DFT results

gaseous ZrCl2 by ωB97M-V//PBE0-D3(BJ) (remark: a ground state's spin is unsure) -> spin multiplicity of the ground state 3
the aqueous oxidation of the Ge-H bond of Ge(GeH3)F2-H (a cluster model of germanium) by peracetic acid, 3 further explicit waters, etchant at 1 mol/L, one-step oxidation by r2SCAN-D4/SMD//B3LYP-D4 (remark: this method missed its lab check; B3LYP-D4 and ωB97M-V disagree, so the saddle may be misplaced; ωB97M-V's barriers for Ge and SiGe are far above those from measured etch rates) -> Gibbs free energy barrier at 25 °C (largest rise from the reactants or any preceding minimum) 66.1 kJ mol⁻¹, log10 of the Eyring rate constant per bond (s⁻¹) at 25 °C and 1 M etchant 1.2
polar Pca2₁ phase of Hf0.5Zr0.5O2 with 3.12 cat.% Lu and 3.12 cat.% Ta, stress-free boundary conditions, one quasirandom Hf15Zr15LuTaO64 simulation cell, whole-cell polarization switching that swaps polar and spacer layers by DFT (PBEsol) (remark: not checked against measurements) -> energy difference between the reversed and initial states at fixed dopant positions -0.1 meV per formula unit, Ps = ΔP/2 along the c axis 54.2 μC/cm²
LuCuSb2 in P4/nmm, No. 129, geometry optimized at the r²SCAN level by r2SCAN + Boltzmann transport with a constant relaxation time (remark: this method missed its lab check on Hall coefficients for a constant mean free path; the mean Hall coefficient's sign depends on the scattering that is assumed; so anisotropic that a polycrystal's value can lie far from the mean) -> weak-field ordinary Hall coefficient at 295 K with the magnetic field along the a axis -4.84 ×10⁻¹⁰ m³/C, initial slope dρ_H/dB of the ordinary Hall resistivity at 295 K for B ∥ c (negative if electron-like) 0.702 ×10⁻¹⁰ m³/C, ordinary Hall coefficient R0 in the weak-field limit at 295 K, averaged over directions (negative for electron-like carriers) -3.00 ×10⁻¹⁰ m³/C
4H-SiC, Va_Si, lowest-energy configuration for each charge state by r2SCAN meta-GGA (remark: not checked against measurements) -> min eig(Pij), elastic dipole tensor, q = -1, EF − E_VBM = 0 (positive for expansion) 2.1 eV, middle eigenvalue of the elastic dipole tensor, charge state -1, EF at the valence band maximum (positive for lattice expansion) 2.1 eV, maximum eigenvalue of the elastic dipole tensor Pij for q = -1 and EF = E_VBM (positive = expansive) 6.0 eV
free-standing monolayer 2H-MoTe2 by HSE06 hybrid DFT (remark: such values missed their lab check) -> EV relative to E_vac -5.22 eV
Ru substituting for Al at the coincidence interface of RuAl(110) with Si-terminated 3C-SiC(111), substituting for Al 1.2 Å from the interface plane, one antisite atom per 1.64 nm², matched at 13:20 surface cells, rotated by 16.1°, SiC strained by 0.8% and -1.3% by r2SCAN meta-GGA (remark: not checked against measurements; an idealized interface, with no sites tried inside the SiC; the host has moments that may be an artifact) -> solute binding energy relative to a substitutional site in bulk RuAl, negative if bound 0.03 eV
Si-I, H_i-Sn_Si, M_tot = 0 μ_B at q = +1, M_tot = 1 μ_B at q = 0, metastable state at q = 0 by HISS (remark: one charge is never the lowest (negative U); this method missed its lab check) -> (0/+1) defect level above the top of the valence band 1.32 eV, (0/+1) defect level below the bottom of the conduction band 0.11 eV
O interstitial in an amorphous In-Ga mixed oxide (In:Ga = 3:1 by moles of metal), at a site where it rests at charge 0 as a peroxide ion, with O bonded to In at 2.16 Å, In at 2.25 Å, In at 2.45 Å, and O bonded to Ga at 2.01 Å, In at 2.10 Å by HISS (remark: a learned potential made the glass; not checked against measurements, and a related check on crystals missed; a single hole may be bound too weakly; one site in one model; a lower form of another sort isn't counted) -> effective correlation energy U -1.81 eV
α-cristobalite SiO2(101) surface with a single-silanol density of 4.9 nm⁻², reaction O-AlMe(OiPr)* + H2O → O-Al(OH)(OiPr)* + CH4 (co-reactant's ligand exchange; following O-H* + AlMe2(OiPr) → O-AlMe(OiPr)* + CH4; the grafted Al is bonded to one O and one OH of the surface), periodic surface cell, 1.63 nm² by transition-state theory on rev-vdW-DF2//r2SCAN+rVV10 (remark: r2SCAN+rVV10 missed its lab check on barriers; a lower path may exist) -> base-10 logarithm of the per-site rate (s⁻¹, per free site) of barrier crossing from the gas at 1 Torr and 100 °C -2.9, base-10 logarithm of the per-site rate (s⁻¹, per free site) of barrier crossing from the gas at 1 Torr and 200 °C -1.9, base-10 logarithm of the per-site rate (s⁻¹, per free site) of barrier crossing from the gas at 1 Torr and 300 °C -1.2, base-10 logarithm of the per-site rate (s⁻¹, per free site) of barrier crossing from the gas at 1 Torr and 400 °C -0.7, log10 k_ads→TS (k in s⁻¹) at 100 °C -2.3, log10 k_ads→TS (k in s⁻¹) at 200 °C 1.0
clean copper (111) surface, reaction BuSH → SBu* + H* (by S-H scission; BuSH = butanethiol), lateral cell area 0.88 nm², under 10 Pa of gas by transition-state theory on r2SCAN+rVV10 (remark: this method missed its lab check on sticking probabilities) -> Arrhenius activation energy at 250 °C, relative to the adsorbed state 0.30 eV, log10 of the first-order pre-exponential factor for reaction of the adsorbed species in s⁻¹ at 250 °C 13.1, log10 of the rate constant from the adsorbed state in s⁻¹ at 250 °C 10.2, log10(k_rev/s⁻¹) at 250 °C 2.8, log10 of the reaction probability per impingement at T = 250 °C 0.0
neutral Ti atom interacting with a neutral Sr atom in vacuum, lowest-lying state found, central collision (b = 0), energy in the centre-of-mass frame by scalar-relativistic PBE0 (remark: not checked against measurements) -> turning-point distance for a collision energy of 1 eV 2.214 angstrom, turning-point distance for a collision energy of 3 eV 1.938 angstrom, turning-point distance for a collision energy of 10 eV 1.629 angstrom, turning-point distance for a collision energy of 30 eV 1.355 angstrom, turning-point distance for a collision energy of 100 eV 1.061 angstrom, turning-point distance for a collision energy of 300 eV 0.813 angstrom
gas-phase dissociative electron attachment e⁻ + MoO2Cl2(NMe3) → MoOCl2(NMe3)⁻ + O by r2SCAN-D4//ωB97X-D3(BJ) (remark: not checked against measurements) -> minimum energy thermochemically required for the reaction at 0 K 5.15 eV
(10-10) surface of α (corundum, R-3c) Al2O3, bare, lowest termination found by r2SCAN+rVV10 (remark: not checked against measurements) -> surface energy 2.66 J/m²
tetragonal-phase ZrO2 with space group P42/nmc, polar-phase (111) in-plane lattice, ε∥ = -3%, this phase in its lowest-energy epitaxial orientation by DFT-LDA (remark: not checked against measurements) -> mean high-frequency relative permittivity 5.53
F on O's site in amorphous In-Ga-Zn oxide (In:Ga:Zn = 4:1:1), charge +1, as a fluoride ion, with F bonded to Ga at 1.97 Å, Ga at 2.21 Å, In at 2.30 Å by r2SCAN meta-GGA (remark: a learned potential made the glass) -> maximum harmonic wavenumber ν̃_max of the defect atoms, host held fixed 351 cm-1, AIM charge q(F) of that atom -0.80 e